Computed values

Q: What does HSE06 give for a Fe-on-Y substitution (Fe_Y) in C-type yttrium(III) oxide (charge 0, spin 5/2, on the Y site with 6 O at a mean 2.28 Å, about S6 symmetry, nucleus: Fe with 6 O at 2.12 to 2.13 Å, part of the defect and with the most spin) (remark: transition-metal guests' couplings missed their lab check; the orbital term is left out, and may be large)?
A: The ⁵⁷Fe hyperfine coupling constant A1 (principal values A1, A2, A3 in order of increasing magnitude) is -21.0 MHz, the ⁵⁷Fe hyperfine coupling constant A2 (principal values A1, A2, A3 in order of magnitude) is -21.0 MHz, the largest-magnitude principal component of A(⁵⁷Fe) is -21.2 MHz and the core contribution to A_iso(⁵⁷Fe) is -30.3 MHz.

Q: What does HSE06 give for the Fe-N pair (Fe_Ga–Nᵢ) in gallium(III) nitride (charge 0, spin 2, about Cs symmetry, nucleus: Fe with 5 N at 1.77 to 2.06 Å, part of the defect and with the most spin) (remark: transition-metal guests' couplings missed their lab check; the orbital term is left out, and may be large)?
A: The ⁵⁷Fe hyperfine coupling constant A1 (principal values A1, A2, A3 in order of increasing magnitude) is -11.6 MHz, the ⁵⁷Fe hyperfine coupling constant A2 (principal values A1, A2, A3 in order of magnitude) is -12.5 MHz, the largest-magnitude principal component of A(⁵⁷Fe) is -21.8 MHz and the core contribution to A_iso(⁵⁷Fe) is -28.9 MHz.